First-principles data

Within r2SCAN+rVV10, the ligand transfer F* + GaCl3 → Cl* + GaFCl2, which hands Cl to a top La atom (originally bonded to 9 F) on LaF$_3$ (0001) (1.33 nm² slab cell) is found to have a length of the newly formed Cl-La bond in the product of 3.11 Å.